Calculated properties

When a cubic gallium antimonide (110)/rhombohedral thallium bismuth sulfide (10-14) stack is calculated with r²SCAN+rVV10, the work of separation is 0.542 J/m², the shortest distance across is 2.37 Å and the interface dipole is 0.801 eV.
When an orthorhombic dicalcium silicide (100)/cubic barium stannate (100) stack is calculated with r²SCAN+rVV10, the work of separation is 2.91 J/m², the shortest distance across is 2.35 Å and the interface dipole is -0.995 eV.